Computed values

HfSSe [Pm, no. 6] (biaxially strained by -1.5% in the (001) plane) was studied in DFT (LDA), where its calculated band gap Eg equals 0.00 eV.

Within optB88-vdW, Ta2NbGe6 [C222] is found to have a DOS within ~0.2 eV of EF of 0.384 states/eV per atom.

Within WC, BiRuO₃ [R3c, no. 161] (biaxially strained by +1.6% in the (0001) plane) is found to have a DOS within ~0.2 eV of EF of 0.706 states/eV per atom.

Within PET-OMAD-S (machine-learned potential), CsSr₂AsI₂ [P-6m2, no. 187] is found to have a lowest optical-branch frequency at the BZ center (negative for an imaginary mode) of 41.85 cm^-1.